Computed values

crystal & space group & functional & result \\
\hline
Ba₂SiP₄ & I4̄2d & r²SCAN+rVV10 & formation enthalpy -0.97 eV atom⁻¹ \\
TaCu₃Te₄ & Pc & r2SCAN & ρ 7.46 g cm⁻³; signed distance to the hull of all other phases (positive above) 288 meV per atom; energy of cohesion 3.63 eV atom⁻¹; density of states at the Fermi level 0.49 per eV per atom \\